According to LDA, a free-standing 2D crystal of zirconium(IV) telluride (biaxial strain ε∥ = +1.5%) has a WF of 5.13 eV. According to PBEsol, a sheet of GeSc2S2Te2 (remark: doubtful) has a WF of 5.34 eV. At the r2SCAN level, a free-standing 2D crystal of CuNiO4 shows a WF of 8.02 eV. At the AM05 level, a free-standing 2D crystal of NbWS4 (biaxial strain ε∥ = +3.6%) shows a WF of 6.04 eV. According to PBE, a sheet of NbS2 has a WF of 6.08 eV. At the PBEsol level, a sheet of CoO2 (+3.2% uniaxial strain in its plane, at right angles to a shortest lattice vector) shows a WF of 7.58 eV. According to HSE06, a free-standing 2D crystal of Bi2TeI2 (remark: doubtful: this k-mesh is coarse for a metal) has a WF of 4.53 eV. At the LDA level, a free-standing 2D crystal of VNbS4 (uniaxial Δa/a0 = -2%, with a the shortest lattice vector) (remark: doubtful) shows a WF of 6.11 eV. At the WC level, a sheet of PbSnNF (+1.2% biaxial strain in its plane) (remark: doubtful: it relaxed to a cell whose proportions differ from the given one's by over 8%) shows a WF of 4.83 eV. At the PBEsol level, a free-standing 2D crystal of ordered MoVSe1.5Te2.5 (remark: doubtful) shows a WF of 4.73 eV. At the PBEsol level, a free-standing 2D crystal of tantalum disulphide shows a WF of 5.95 eV. According to HSEsol, a sheet of TiSnSSe3 (remark: doubtful: this k-mesh is coarse for a metal) has a WF of 5.83 eV.